Calculated properties

Al2TaW [#65] | GGA-PBEsol | lowest ω_opt(Γ) (< 0 if imaginary): 44.59 cm⁻¹
TaCo2Ga [Fm-3m], -2.4% biaxial strain in the (001) plane | r²SCAN | lowest ω_opt(Γ) (< 0 if imaginary): 177.3 cm⁻¹
FeNi7 [#225], using the FePd7 cell parameters | HSE | lowest ω_opt(Γ) (< 0 if imaginary): 77.43 cm⁻¹
I6MnNa2Sn [#146] | HSE (remark: without LO-TO splitting) | ω_max(Γ): 143 cm⁻¹
V4Ni [C2/m], +1.5% biaxial strain in the (001) plane | GGA-PBEsol | V/N: 13 A^3/atom
Br4I2K2Te [#87], -3% (001) biaxial strain | GGA-PBEsol | strain-induced change in total energy: 3.416 meV/atom | avg. in-plane stress (+ = tension): -0.578 GPa
NiPtRu4 [#65], using the Fe4PtNi cell parameters | MVS | N(E) within ~0.2 eV of EF: 0.871 states/eV per atom
zinc metasilicate [#38] | AFQMC | atomization energy per atom: 5.310 eV atom⁻¹